Relaxed structures from a DFT study of a Ga vacancy near the interface of Si3N4 on the polar faces of Al0.25Ga0.75N

They can include metastable forms and reference structures, such as a clean host or a free molecule. Learned potentials proposed many of the starting structures, and made any amorphous part.

A periodic cell (Al40Ga109H42N292Si100, net moment 3 μB), relaxed in HSE06:
583
Lattice="11.0371 11.4701 0 -11.9201 11.4701 0 -0.3003 -0.2072 23.7841" pbc="T T T"
H -4.185 10.314 0.019
H 7.296 10.316 0.019
N 0.04 6.632 0.534
N -1.721 12.673 0.47
N 9.757 12.672 0.473
N -0.402 18.104 0.529
N -2.304 4.41 0.678
N -2.746 15.881 0.674
N 0.751 3.523 0.836
N 2.124 8.9 0.846
N -0.915 9.682 0.827
N -7.174 11.077 0.769
N 4.307 11.077 0.767
N -4.929 13.45 0.797
N 6.551 13.451 0.802
N -8.088 14.186 0.831
N 3.391 14.186 0.83
N 0.311 14.995 0.831
N -5.83 16.498 0.763
N 5.648 16.497 0.764
N 1.681 20.372 0.845
N -1.358 21.153 0.827
N -3.173 7.373 0.919
N -6.235 8.043 0.914
N 5.245 8.043 0.915
N -3.615 18.845 0.917
N 3.099 5.806 0.962
N -4.007 10.42 1.006
N 7.472 10.421 1.006
N -10.285 11.887 0.957
N 1.196 11.887 0.954
N 2.659 17.278 0.958
Ga -3.177 13.969 1.24
Ga 8.302 13.969 1.245
Ga -1.338 7.859 1.334
Al -2.227 10.97 1.317
Al 9.252 10.971 1.32
Ga -1.779 19.329 1.333
Al 0.405 1.679 1.358
Ga -0.526 4.873 1.395
Ga -3.645 5.574 1.443
Ga 1.788 7.051 1.375
Al 0.839 10.191 1.423
Ga -5.382 11.744 1.421
Ga 6.097 11.745 1.423
Ga -8.558 12.364 1.436
Ga 2.922 12.365 1.434
Al -0.035 13.15 1.353
Ga -6.232 14.661 1.395
Ga 5.246 14.662 1.398
Ga -0.967 16.344 1.39
Ga -4.086 17.045 1.44
Ga 1.347 18.522 1.373
Al 0.396 21.661 1.424
Ga 2.579 4.095 1.458
Al 4.763 6.269 1.453
Ga -4.491 8.631 1.545
Ga 6.988 8.632 1.546
Ga -7.578 9.33 1.495
Ga 3.901 9.331 1.495
Ga 2.138 15.566 1.455
Al 4.321 17.739 1.454
N -2.252 10.936 3.234
N 9.228 10.936 3.237
N -3.129 13.983 3.247
N 0.357 1.754 3.275
N -0.515 4.845 3.308
N -1.377 7.84 3.293
N 0.861 10.075 3.329
N -0.084 13.226 3.268
N 8.351 13.984 3.254
N -0.956 16.316 3.301
N -1.819 19.311 3.292
N 0.418 21.545 3.33
N 2.574 4.053 3.405
N -3.653 5.546 3.366
N 4.825 6.328 3.373
N 1.732 7.112 3.371
N -7.582 9.32 3.419
N 3.897 9.321 3.42
N -5.395 11.673 3.369
N 6.085 11.674 3.371
N -8.429 12.423 3.383
N 3.052 12.425 3.381
N -6.26 14.789 3.353
N 5.219 14.791 3.356
N 2.133 15.524 3.4
N -4.096 17.017 3.364
N 4.384 17.798 3.373
N 1.29 18.582 3.368
N -4.531 8.612 3.452
N 6.949 8.613 3.454
Al 3.04 5.827 3.919
Ga -0.932 9.646 3.93
Ga -10.235 11.914 3.921
Ga 1.245 11.917 3.915
Ga -1.822 12.712 3.939
Ga 9.656 12.71 3.946
Ga -4.923 13.481 3.925
Ga 6.555 13.483 3.928
Ga -2.717 15.754 3.944
Al 2.599 17.298 3.919
Ga -1.374 21.115 3.934
Ga 0.802 3.518 3.966
Ga -2.277 4.285 3.951
Ga -0.034 6.606 3.993
Ga -3.149 7.34 3.978
Al -6.264 8.077 4.015
Al 5.214 8.077 4.013
Al 2.138 8.853 3.997
Ga -4.026 10.434 3.969
Ga 7.454 10.435 3.971
Ga -7.135 11.141 4.035
Ga 4.344 11.143 4.035
Ga -8.018 14.222 3.988
Ga 3.46 14.226 3.988
Ga 0.362 14.99 3.961
Al -5.834 16.523 3.971
Al 5.646 16.525 3.974
Ga -0.475 18.076 3.99
Ga -3.589 18.81 3.979
Al 1.696 20.323 3.998
N 2.998 5.839 5.848
N 2.557 17.31 5.844
N -1.383 1.22 5.9
N 0.773 3.538 5.921
N -2.227 4.296 5.901
N -0.032 6.554 5.942
N -3.143 7.357 5.913
N -6.288 8.127 5.893
N 5.19 8.126 5.892
N 2.164 8.849 5.898
N -9.317 8.851 5.897
N -0.943 9.648 5.881
N -4.057 10.452 5.92
N 7.424 10.455 5.923
N -10.23 11.924 5.896
N 1.252 11.929 5.888
N -1.823 12.693 5.89
N -4.934 13.424 5.897
N 6.545 13.426 5.901
N -8.028 14.214 5.93
N 3.452 14.219 5.929
N 0.333 15.011 5.913
N -2.669 15.763 5.89
N -5.818 16.506 5.855
N 5.665 16.511 5.859
N -0.474 18.025 5.937
N -3.586 18.825 5.916
N -1.387 21.115 5.886
N -7.111 11.125 5.985
N 4.369 11.127 5.986
Ga -2.718 2.495 6.514
Ga 2.568 4.047 6.521
Al -0.496 4.797 6.524
Ga -3.606 5.555 6.497
Ga 4.773 6.316 6.514
Al 1.721 7.09 6.49
Ga -1.366 7.87 6.533
Ga -4.504 8.641 6.504
Ga 6.973 8.644 6.497
Al -7.587 9.36 6.526
Al 3.893 9.362 6.523
Ga 0.831 10.145 6.545
Ga -2.268 10.914 6.541
Al -5.374 11.679 6.53
Al 6.106 11.682 6.533
Ga -3.159 13.963 6.508
Ga -6.254 14.721 6.53
Ga 5.225 14.728 6.532
Ga 2.124 15.521 6.525
Al -0.938 16.267 6.521
Ga -4.049 17.015 6.484
Ga 4.329 17.787 6.516
Al 1.279 18.56 6.492
Ga -1.802 19.336 6.536
Ga 0.384 1.732 6.561
Ga -10.651 10.138 6.558
Ga 9.213 10.909 6.553
Ga -8.47 12.427 6.565
Ga 3.01 12.434 6.562
Ga -0.057 13.207 6.556
N -0.487 4.785 8.42
N -3.651 5.55 8.432
N 1.726 7.09 8.38
N -4.532 8.622 8.447
N 6.942 8.628 8.441
N -7.558 9.324 8.416
N 3.921 9.326 8.414
N -5.386 11.68 8.435
N 6.095 11.683 8.439
N -3.167 13.961 8.45
N -0.936 16.246 8.404
N -4.098 17.006 8.417
N 1.287 18.566 8.37
N 0.413 1.692 8.534
N -2.722 2.497 8.456
N 2.609 4.002 8.483
N -6.652 6.312 8.473
N 4.826 6.311 8.475
N -1.372 7.906 8.474
N -10.647 10.175 8.534
N 0.845 10.187 8.518
N -2.268 10.909 8.492
N 9.215 10.899 8.509
N -8.504 12.46 8.527
N 2.98 12.469 8.524
N -0.026 13.165 8.524
N -6.294 14.743 8.488
N 5.188 14.753 8.49
N 2.164 15.477 8.483
N -1.817 19.367 8.483
Ga -2.28 4.307 9.027
Ga -0.039 6.598 9.024
Ga -3.165 7.356 9.015
Al -6.256 8.084 9.027
Al 5.222 8.086 9.027
Ga -2.717 15.771 9.019
Al -5.817 16.492 9.045
Ga -3.598 18.818 8.96
Ga -1.395 1.226 9.113
Ga 0.842 3.509 9.131
Al -5.374 5.032 9.05
Ga 3.02 5.809 9.089
Ga -9.329 8.844 9.115
Ga 2.151 8.853 9.106
Ga -4.053 10.404 9.083
Ga 7.427 10.406 9.087
Ga -7.17 11.126 9.064
Ga 4.307 11.132 9.062
Ga -1.832 12.701 9.105
Ga -4.94 13.462 9.089
Ga 6.536 13.47 9.09
Al -8.028 14.218 9.1
Al 3.451 14.229 9.101
Ga 0.394 14.987 9.14
Ga 2.572 17.287 9.098
Ga -0.475 18.058 9.072
Ga -0.92 9.689 9.187
Al -10.21 11.908 9.172
Al 1.273 11.921 9.165
Ga -1.371 21.12 9.217
N -3.849 18.766 10.837
N -5.34 4.998 10.944
N -0.017 6.637 10.949
N -3.133 7.38 10.923
N -6.257 8.082 10.915
N 5.194 8.086 10.918
N -2.728 15.765 10.945
N -5.815 16.443 10.942
N -0.37 18.016 10.922
N -2.281 4.319 10.951
N 2.963 5.837 11.038
N -4.047 10.407 11.047
N -7.211 11.041 11.007
N 4.259 11.046 11.005
N -1.854 12.756 11.049
N -8.028 14.223 11.001
N 3.46 14.232 11.001
N 2.553 17.31 11.041
N -1.421 1.313 11.056
N 0.819 3.492 11.13
N -9.291 8.802 11.085
N 2.17 8.802 11.076
N 7.424 10.424 11.059
N -10.236 11.914 11.097
N 1.245 11.911 11.09
N -4.883 13.441 11.063
N 6.592 13.455 11.062
N 0.377 14.937 11.135
N -0.923 9.749 11.207
N -1.31 21.453 11.227
Ga -0.509 4.863 11.526
Ga -0.947 16.358 11.504
Al 0.35 1.704 11.649
Al -2.701 2.595 11.576
Ga -3.615 5.622 11.582
Ga -6.686 6.268 11.559
Ga 4.781 6.265 11.556
Ga -1.38 7.896 11.601
Ga -4.492 8.593 11.564
Ga 6.943 8.641 11.59
Al -7.544 9.254 11.599
Al 3.91 9.267 11.6
Ga -5.454 11.63 11.593
Ga 6.007 11.652 11.591
Al -0.09 13.168 11.649
Al -3.13 14.039 11.574
Ga -6.263 14.676 11.626
Ga 5.221 14.704 11.625
Ga -4.072 17.021 11.576
Al 1.667 7.068 11.676
Ga -2.347 11.022 11.749
Ga -8.443 12.427 11.704
Ga 3.026 12.441 11.701
Al 1.209 18.528 11.663
Ga 2.602 4.052 11.78
Ga 9.083 11.079 11.812
Ga 2.152 15.535 11.772
Ga -10.49 10.097 11.913
Ga 0.936 10.114 11.863
H 0.227 1.508 13.228
H -0.22 12.95 13.227
H -8.211 12.584 13.288
H 3.273 12.594 13.286
N -2.543 2.953 13.384
N -5.822 11.493 13.428
N 5.651 11.507 13.427
N -2.977 14.428 13.382
N -1.125 16.696 13.443
N -0.681 5.199 13.455
N -3.399 5.773 13.498
N -6.457 6.104 13.458
N 5.019 6.097 13.456
N 1.389 7.155 13.549
N -1.488 7.814 13.495
N -4.496 8.281 13.454
N 6.956 8.287 13.457
N -3.808 17.263 13.464
N -1.936 19.352 13.515
N -7.413 8.687 13.558
N 4.046 8.686 13.556
N 0.973 18.624 13.553
N 2.949 4.28 13.659
N -6.352 14.604 13.732
N 5.127 14.613 13.731
N 2.51 15.752 13.654
N -9.891 9.828 13.832
N 1.566 9.833 13.816
N -2.899 11.483 13.807
N 8.572 11.487 13.819
H -0.017 4.535 13.878
Si -2.325 4.571 13.931
H -7.204 9.621 13.945
H 4.254 9.618 13.948
H -5.379 14.853 13.941
H 6.098 14.866 13.943
Si -2.747 16.048 13.922
H -0.448 16.042 13.867
Si -3.083 7.414 14.008
Si -5.984 7.613 14.044
Si 5.471 7.612 14.046
Si -3.55 18.893 13.982
Si -0.218 6.84 14.115
Si -0.632 18.316 14.083
Si -7.371 16.118 14.216
Si 4.107 16.127 14.213
H 0.451 2.652 14.306
Si 2.373 8.348 14.316
H 0.005 14.131 14.29
Si 1.957 19.81 14.319
H -2.158 10.993 14.357
H 9.313 10.997 14.37
Si -4.519 11.198 14.49
Si 6.945 11.215 14.496
Si -6.309 12.821 14.456
Si 5.154 12.836 14.453
Si -3.078 13.205 14.564
Si 8.392 13.216 14.577
N 0.556 3.39 15.011
N 0.11 14.874 14.991
Si 2.175 3.909 15.126
Si -10.57 10.608 15.119
Si 0.895 10.611 15.11
N -4.656 12.866 15.149
Si 1.733 15.383 15.116
N 6.813 12.875 15.156
N -10.388 12.28 15.381
N 1.083 12.283 15.381
N -0.808 10.66 15.532
N -1.239 22.125 15.529
N -2.273 4.318 15.598
N -2.714 15.804 15.588
N -3.014 7.86 15.715
N -8.549 14.22 15.709
N 2.925 14.22 15.706
N -3.444 19.362 15.684
N -1.377 1.843 15.767
N -5.787 7.66 15.756
N 5.689 7.662 15.755
N -4.888 10.187 15.791
N 6.579 10.194 15.786
N -7.258 11.95 15.773
N 4.213 11.952 15.771
N -1.819 13.32 15.765
N -0.823 18.282 15.847
N -0.389 6.791 15.868
N -7.22 16.312 15.947
N 4.256 16.312 15.947
Si -0.859 3.464 16.027
N -8.666 8.051 16.013
N 2.806 8.052 16.007
Si -1.301 14.941 16.015
Si -0.093 0.815 16.132
Si -0.54 12.287 16.135
Si -8.891 12.659 16.146
Si 2.579 12.66 16.145
H -2.44 5.105 16.207
H -2.864 16.595 16.198
N 1.502 16.731 16.247
N 1.944 5.258 16.254
Si -4.442 8.597 16.291
Si 7.032 8.609 16.28
Si -1.674 7.587 16.75
Si 4.371 7.938 16.749
N 1.28 10.028 16.747
Si -2.11 19.066 16.735
Si -7.101 7.937 16.751
N -10.191 10.029 16.755
Si -6.207 10.874 16.779
Si 5.261 10.879 16.779
Si -7.387 14.822 16.844
Si 4.086 14.824 16.841
H -5.507 13.534 16.925
H 5.966 13.536 16.926
Si 0.489 5.756 17.007
Si 0.049 17.237 16.993
Si 3.437 5.402 17.055
Si 2.994 16.874 17.053
Si -0.369 10.207 17.151
Si -0.804 21.679 17.153
Si -8.965 9.166 17.449
Si 2.505 9.168 17.445
N -7.233 9.584 17.381
N 4.238 9.585 17.377
N -0.411 4.22 17.469
N -0.854 15.699 17.456
N -6.232 13.838 17.58
N 5.24 13.839 17.581
H -4.668 6.058 17.698
H -5.111 17.529 17.686
N -1.18 8.921 17.79
N -9.328 12.837 17.789
N 2.146 12.837 17.789
N -1.624 20.394 17.782
N -0.145 0.323 17.857
N -2.077 6.437 17.945
N -0.589 11.792 17.859
N -2.522 17.914 17.924
N 4.052 6.71 17.951
N -4.397 8.777 18.007
N 7.084 8.779 17.997
N -5.076 11.601 18.034
N 6.398 11.602 18.031
N 3.611 18.18 17.953
N 3.495 4.015 18.061
N 3.048 15.486 18.059
H -9.884 12.1 18.194
H 1.586 12.102 18.192
N 0.603 6.753 18.44
N 0.159 18.23 18.429
H -3.175 13.623 18.524
H 8.297 13.623 18.538
Si -3.99 17.473 18.639
Si -3.548 6.001 18.652
Si -4.112 10.369 18.732
Si 7.366 10.372 18.726
Si -9.245 14.21 18.798
Si 2.23 14.211 18.797
Si -1.417 3.899 18.907
Si -1.857 15.37 18.897
N -1.828 2.218 18.977
Si -6.017 12.76 19.011
Si 5.458 12.761 19.009
N -2.267 13.69 18.973
N -3.123 4.438 19.202
Si -0.91 6.521 19.229
N -9.368 8.851 19.184
N 2.108 8.852 19.183
N -3.564 15.911 19.191
Si -1.354 17.993 19.214
Si -1.114 0.693 19.274
N 8.975 10.682 19.348
Si -1.557 12.163 19.275
N -2.503 10.681 19.353
Si -1.372 9.305 19.488
Si -1.815 20.775 19.483
Si -4.978 8.132 19.569
Si 6.5 8.134 19.561
Si 4.272 6.286 19.671
Si 3.829 17.757 19.671
N 1.303 3.038 19.826
Si 1.601 7.272 19.787
N -6.94 11.414 19.811
N 4.537 11.414 19.809
N 0.857 14.509 19.824
Si 1.158 18.743 19.783
N -0.546 4.986 19.933
N -0.988 16.46 19.922
N -8.102 13.772 19.979
N 3.373 13.773 19.979
N -6.498 16.385 20.027
N 4.979 16.384 20.029
N 2.563 5.869 20.126
N -3.982 6.868 20.102
N -6.585 7.933 20.12
N 4.895 7.934 20.115
N 2.117 17.339 20.122
N -4.423 18.339 20.09
N -1.583 7.782 20.171
N -4.84 9.761 20.17
N 6.639 9.761 20.164
N -5.521 13.966 20.223
N 5.954 13.964 20.224
N -2.027 19.25 20.16
Si -4.375 4.064 20.296
Si -4.815 15.537 20.29
N -0.026 9.896 20.438
Si -9.76 10.069 20.422
Si 1.718 10.07 20.422
N -9.781 11.796 20.358
N 1.696 11.796 20.357
N -0.469 21.367 20.431
Si 1.126 4.665 20.47
Si 0.682 16.137 20.464
Si 4.783 9.749 20.648
Si -7.024 14.845 20.613
Si 4.452 14.845 20.613
Si -6.695 9.748 20.651
Si -8.148 12.209 20.654
Si 3.329 12.21 20.653
Si 1.129 1.606 20.906
Si 0.686 13.077 20.904
H -0.826 22.18 20.947
N -0.489 0.941 20.997
H -0.384 10.709 20.954
N -0.932 12.412 20.996
Si -2.788 7.38 21.321
H 0.148 8.226 21.35
Si -3.229 18.848 21.312
H -0.296 19.697 21.344
N 0.694 7.367 21.4
N 0.25 18.838 21.394
N -8.339 9.895 21.516
N 3.141 9.895 21.515
Si -4.217 10.096 21.768
Si 7.262 10.095 21.763
N -4.133 4.329 22.035
N 7.934 11.748 22.018
N -3.546 11.75 22.02
N -4.573 15.802 22.029
N 0.772 4.832 22.183
N -1.935 6.033 22.213
N -3.281 8.747 22.176
N 8.198 8.745 22.168
N 5.532 10.154 22.249
N 0.328 16.303 22.177
N -2.377 17.504 22.207
N -5.948 10.154 22.253
H -4.351 12.298 22.34
H 7.129 12.296 22.337
N -7.853 12.415 22.331
N 3.626 12.414 22.33
N -7.412 15.118 22.268
N 4.065 15.117 22.268
Si -1.667 1.257 22.378
N 1.667 2.301 22.395
N -1.371 3.036 22.383
H -6.021 6.141 22.395
H 5.463 6.143 22.394
Si -2.109 12.728 22.376
N 1.226 13.772 22.392
N -1.813 14.508 22.38
Si -0.169 6.241 22.494
Si -0.612 17.713 22.489
Si -2.522 4.408 22.689
Si -2.964 15.879 22.685
Si -7.428 10.832 22.804
Si 4.052 10.832 22.802
Si -6.157 16.223 22.792
Si 5.319 16.222 22.794
Si 0.367 3.352 22.896
Si -8.499 13.886 22.895
Si 2.979 13.885 22.894
Si -0.074 14.823 22.893
H 1.891 8.681 23.61
H -1.263 9.457 23.589
H 1.449 20.155 23.609
H -1.704 20.929 23.589
H -3.527 7.328 23.694
H -6.504 7.887 23.679
H 4.975 7.886 23.68
H -3.968 18.8 23.692
